We ran PBEsol on HSE06 geometries on the O_i–Ge_Si complex in low quartz (silica) (charge -1, spin 1/2, about C1 symmetry, nucleus: O with 2 Si at 1.59 to 1.62 Å, 4.49 Å from the atom with the most spin) and found that its isotropic ¹⁷O hyperfine constant A_iso is -10.1 MHz, its anisotropic part b of the ¹⁷O hyperfine interaction (A∥ = a_iso + 2b) is -3.35 MHz, its nuclear quadrupole coupling constant of ¹⁷O is -5.56 MHz and its N↑ − N↓ in the atom's Voronoi cell is 0.020 electrons.
When interstitial O in HfZrO4 (Pc) (polar orthorhombic phase, Hf and Zr in alternate (001) planes, charge -1, spin 1/2, about C1 symmetry, nucleus: O with 2 Hf at 2.06 to 2.15 Å and 1 Zr at 2.09 Å, 2.51 Å from the atom with the most spin) is calculated with HSE (remark: this charge is never the stable one), the isotropic ¹⁷O hyperfine constant A_iso is -5.13 MHz, the anisotropic part b of the ¹⁷O hyperfine interaction (A∥ = a_iso + 2b) is -4.50 MHz, the nuclear quadrupole coupling constant of ¹⁷O is 1.91 MHz, the η is 0.28, the N↑ − N↓ in the atom's Voronoi cell is 0.024 electrons and the site-projected net spin of s character (PAW sphere) is 0.001 electrons.
We ran r2SCAN on HSE06 geometries on N_O in ZnO (zinc oxide) (charge +1, spin 1, about C1 symmetry, nucleus: O with 4 Zn at 1.96 to 1.99 Å, 3.12 Å from the atom with the most spin) (remark: this charge is never the stable one; in a test radical the isotropic part was over 25% off the all-electron value) and found that its isotropic ¹⁷O hyperfine constant A_iso is -4.32 MHz and its anisotropic part b of the ¹⁷O hyperfine interaction (A∥ = a_iso + 2b) is -3.97 MHz.
We ran DD-PBE0 on HSE06 geometries on Cl on O's site next to interstitial H in alpha-Al2O3 (R-3c) (charge +1, spin 1/2, about C1 symmetry, nucleus: O with 4 Al at 1.87 to 1.99 Å and 1 H at 2.00 Å, 2.0 Å from the atom with the most spin) (remark: this charge is never the stable one) and found that its isotropic ¹⁷O hyperfine constant A_iso is -40.6 MHz, its anisotropic part b of the ¹⁷O hyperfine interaction (A∥ = a_iso + 2b) is -10.5 MHz, its nuclear quadrupole coupling constant of ¹⁷O is 2.23 MHz and its N↑ − N↓ in the atom's Voronoi cell is 0.056 electrons.
When the Va_O–Al_Ti complex in rutile titanium dioxide (charge 0, spin 1/2, about C1 symmetry, nucleus: O with 3 Ti at 1.86 to 2.00 Å, 2.0 Å from the atom with the most spin) is calculated with PBEsol on HSE06 geometries, the isotropic ¹⁷O hyperfine constant A_iso is 5.12 MHz, the anisotropic part b of the ¹⁷O hyperfine interaction (A∥ = a_iso + 2b) is -2.83 MHz and the N↑ − N↓ in the atom's Voronoi cell is 0.016 electrons.
We ran PBEsol on HSE06 geometries on the Va_O–N_O complex in monoclinic zirconia (P21/c, #14) (charge 0, spin 1/2, on the O site with 4 Zr at a mean 2.21 Å and the O site with 3 Zr at a mean 2.09 Å, about C1 symmetry, nucleus: O with 4 Zr at 2.17 to 2.29 Å, 6.12 Å from the atom with the most spin) and found that its isotropic ¹⁷O hyperfine constant A_iso is -10.3 MHz, its anisotropic part b of the ¹⁷O hyperfine interaction (A∥ = a_iso + 2b) is -1.10 MHz, its nuclear quadrupole coupling constant of ¹⁷O is -0.86 MHz and its N↑ − N↓ in the atom's Voronoi cell is 0.009 electrons.
We ran HSE on Li_Hf in monoclinic hafnium oxide (charge -2, spin 1/2, about C1 symmetry, nucleus: O with 1 Li at 1.93 Å and 2 Hf at 1.95 to 2.02 Å, 2.81 Å from the atom with the most spin) (remark: this charge is never the stable one) and found that its isotropic ¹⁷O hyperfine constant A_iso is -4.95 MHz, its anisotropic part b of the ¹⁷O hyperfine interaction (A∥ = a_iso + 2b) is -3.06 MHz, its nuclear quadrupole coupling constant of ¹⁷O is 1.40 MHz, its η is 0.64, its N↑ − N↓ in the atom's Voronoi cell is 0.016 electrons and its site-projected net spin of s character (PAW sphere) is 0.001 electrons.
We ran PBEsol on HSE06 geometries on O_i in β-gallium oxide (charge +1, spin 1/2, about C1 symmetry, nucleus: O with 3 Ga at 1.84 to 1.96 Å, 2.44 Å from the atom with the most spin) and found that its isotropic ¹⁷O hyperfine constant A_iso is -2.87 MHz, its anisotropic part b of the ¹⁷O hyperfine interaction (A∥ = a_iso + 2b) is -3.30 MHz, its nuclear quadrupole coupling constant of ¹⁷O is 5.14 MHz and its N↑ − N↓ in the atom's Voronoi cell is 0.018 electrons.